crystal  space group  theory  density of states within about 0.4 eV of the Fermi energy [states/eV per atom]
tetragonal CaRh4P3  P4/mmm, No. 123  DFT (PBEsol)  0.367